First-principles data

Li2CaMoCl8 (lithium calcium molybdenum chloride) (P-1) was studied in r2SCAN+U+rVV10, where its mean electron mass equals 6.80 electron masses.

Within r2SCAN+rVV10, NaZn2GaCl6 (C2/c) is found to have a mean electron mass of 1.50 electron masses.

CaAu2S2 (calcium gold sulfide) (I41/amd) was studied in r²SCAN, where its mean electron mass equals 0.49 electron masses.

Within r2SCAN+rVV10, Ba2GaGeP (P21/m) is found to have a mean electron mass of 0.47 electron masses.

Ba2TiGe2O8 (P4bm) was studied in r²SCAN, where its mean electron mass equals 3.90 electron masses.

PbO (lead oxide) (Imm2) was studied in r2SCAN+rVV10, where its mean electron mass equals 0.34 electron masses.

NaYSe2 (sodium yttrium selenide) (R-3m) was studied in r2SCAN+rVV10, where its mean electron mass equals 0.52 electron masses.

C4H14Cl2N2 (P21/c) was studied in r2SCAN+rVV10, where its mean electron mass equals 1.20 electron masses.

Ga2Ti2O7 (gallium titanium oxide) (P21/c) was studied in r²SCAN, where its mean electron mass equals 4.30 electron masses.

C6H12Ga4O18P6 (P-1) was studied in r2SCAN+rVV10, where its mean electron mass equals 0.82 electron masses.

CaTaO2N (I4/mcm) was studied in r²SCAN, where its mean electron mass equals 0.38 electron masses.

Ba6RhAs2Cl3 (C2/m) was studied in r2SCAN+rVV10, where its mean electron mass equals 3.20 electron masses.

Within r²SCAN, CmTaO4 (C2/c) is found to have a mean electron mass of 2.30 electron masses.

Within r2SCAN+rVV10, Fr2AgBiBr6 (Fm-3m) is found to have a mean electron mass of 0.30 electron masses.

Within r²SCAN, CaAlSnH (calcium aluminum tin hydride) (P3m1) is found to have a mean electron mass of 0.29 electron masses.

Within r2SCAN+rVV10, Tl2GeAs2S6 (P-3) is found to have a mean electron mass of 0.38 electron masses.

Hg2As3Cl (C2/c) was studied in r2SCAN+rVV10, where its mean electron mass equals 0.43 electron masses.

YVO4 (I41/amd) was studied in r²SCAN, where its mean electron mass equals 1.20 electron masses.

CaIn2As2 (R-3m) was studied in r2SCAN+rVV10, where its mean electron mass equals 0.06 electron masses.

Ag2SbPS4 (Cm) was studied in r²SCAN, where its mean electron mass equals 1.40 electron masses.

Zn2GeSiN4 (P21) was studied in r²SCAN, where its mean electron mass equals 0.28 electron masses.

Within r2SCAN+rVV10, V2MoO8 (vanadium molybdenum oxide) (Cmm2) is found to have a mean electron mass of 1.30 electron masses.

NiFe(PO4)2 (R3) was studied in r2SCAN+U, where its mean electron mass equals 2.80 electron masses.

RbTl2MnBr6 (rubidium thallium manganese bromide) (P1) was studied in r2SCAN+U+rVV10, where its mean electron mass equals 2.40 electron masses.

Zn3TeO6 (C2/c) was studied in r²SCAN, where its mean electron mass equals 0.28 electron masses.

Within r2SCAN+U, NiCo2AsO6 (R3) is found to have a mean electron mass of 11.00 electron masses.

AgTiVO5 (silver titanium vanadium oxide) (C2/c) was studied in r²SCAN, where its mean electron mass equals 1.10 electron masses.

Pt(NH3)4Cl2·4NH3 (P21/c) was studied in r2SCAN+rVV10, where its mean electron mass equals 0.55 electron masses.

Within r2SCAN+rVV10, Bi3ScS6 (bismuth scandium sulfide) (R-3) is found to have a mean electron mass of 0.57 electron masses.

β-K2SO4-type Cs2SeO4 (Pnma) was studied in r²SCAN, where its mean electron mass equals 0.54 electron masses.

Sr2BiI (strontium bismuth iodide) (R-3m) was studied in r2SCAN+rVV10, where its mean electron mass equals 0.39 electron masses.

Ra2AlCmO5 (P21/m) was studied in r²SCAN, where its mean electron mass equals 0.38 electron masses.